Q: What does DFT-PBEsol give for substitutional La on the Ba site (site 1 of 2) in AlBaGe (space group P6_3/mmc) (1 out of 16)?
A: The energy of substitution is -0.31 eV.

Task: estimate the DFT-HSE06 result for substitutional B on the Zn site in Mg5O6Zn (space group R32) (1 out of 4) (remark: doubtful: it includes the strain energy of another functional's geometry).
Answer: energy of substitution 2.07 eV

Q: What does DFT-r2SCAN give for substitutional Nb on the Sc site in Ga2LaSc2 (space group I4/mmm) (1 out of 10)?
A: The energy of substitution is 0.86 eV.

Q: What does r²SCAN+SOC give for substitutional Hg on the Al site in Al2LaZn2 (space group I4/mmm) (1 out of 10)?
A: The energy of substitution is 0.27 eV.

Q: What does DFT-PBEsol give for substitutional P on the Se site (site 1 of 8) in a sheet of HfSe8Ta2Ti (1 out of 32)?
A: The energy of substitution is 1.06 eV.

Task: estimate the DFT (LDA) result for substitutional P on the S site (site 3 of 6) in AsS6Sb3 (space group P2_1/m) (1 out of 24) (remark: doubtful: it includes the strain energy of another functional's geometry).
Answer: energy of substitution 1.50 eV

Q: What does DFT-PBEsol give for substitutional Cr on the vanadium site in PtSi2V2 (space group P4/mbm) (1 out of 12)?
A: The energy of substitution is 0.85 eV.

Q: What does DFT (LDA) give for substitutional S on the As site (site 1 of 2) in AsGa3NP (space group Cm) (1 out of 6) (remark: doubtful: it includes the strain energy of another functional's geometry)?
A: The energy of substitution is -0.60 eV.

Q: What does DFT-r2SCAN give for substitutional Y on the Ba site in Ba2LaO6Ru (space group R-3) (1 out of 6) (remark: not the ground state)?
A: The energy of substitution is -1.00 eV.

Task: estimate the DFT-r2SCAN result for Cr substituting for Ta in rock-salt TaC (space group Fm-3m) (1 in 16).
Answer: energy of substitution 1.57 eV

Task: estimate the DFT (LDA) result for substitutional Zn on the B site (site 2 of 2) in boron disulfide (space group P2_1/c) (1 out of 8).
Answer: energy of substitution 1.14 eV

Q: What does DFT-r2SCAN give for substitutional Fe on the Ti site in Cu3Au-type Pt3Ti (1 out of 8) (remark: doubtful)?
A: The energy of substitution is 2.05 eV.

Q: What does DFT-PBEsol give for Ga substituting for Al (site 2 of 2) in La12AgAl3 (space group P4/mmm) (1 in 6)?
A: The energy of substitution is -0.34 eV.

Task: estimate the DFT-r2SCAN result for substitutional Au on the Zn site (next to 4 Ca and 4 Sr) in Ca3SrZn2 (space group P4mm) (1 out of 8).
Answer: energy of substitution -1.21 eV

Q: What does AM05 give for substitutional Sb on the Hf site (15-fold site) in Hf5Si3 (space group P6_3/mcm) (1 out of 20) (remark: doubtful: it includes the strain energy of another functional's geometry)?
A: The energy of substitution is 2.74 eV.

Q: What does DFT-r2SCAN give for substitutional C on the O site (3-fold site) in BiMgO6Rh2 (space group R3) (1 out of 24)?
A: The energy of substitution is 4.41 eV.

Task: estimate the MS1 result for substitutional Bi on the As site in AsNi2PRh2 (space group P4mm) (1 out of 4) (remark: doubtful: it includes the strain energy of another functional's geometry).
Answer: energy of substitution 2.34 eV

Q: What does DFT-PBEsol give for substitutional Al on the Si site in CCeMo2Si2 (space group P4/mmm) (1 out of 8)?
A: The energy of substitution is 0.78 eV.

Q: What does vdW-DF2 give for Zn substituting for Se in beta-InSe (space group P63/mmc) (1 in 16) (remark: doubtful: it includes the strain energy of another functional's geometry)?
A: The energy of substitution is 1.98 eV.

Task: estimate the DFT-r2SCAN result for substitutional Cu on the Co site in CoGaGe (space group P4/nmm) (1 out of 8) (remark: doubtful).
Answer: energy of substitution 0.75 eV

Q: What does DFT-PBEsol give for substitutional Ti on the Cr site in Cr3MgS8V (space group R3m) (1 out of 6)?
A: The energy of substitution is -2.02 eV.

Q: What does DFT-HSE06 give for substitutional Ni on the Cu site in CuInMgPt (space group F-43m) (1 out of 8)?
A: The energy of substitution is 0.01 eV.

Q: What does r²SCAN+D3(BJ) give for substitutional Ti on the Ta site in Ba3O8Ta2 (space group R-3m) (1 out of 4)?
A: The energy of substitution is 2.45 eV.

Q: What does rVV10 give for Sn substituting for Ga in Sc2Ni4GaGe3 (space group P-4m2) (1 in 4) (remark: doubtful: it includes the strain energy of another functional's geometry)?
A: The energy of substitution is 0.83 eV.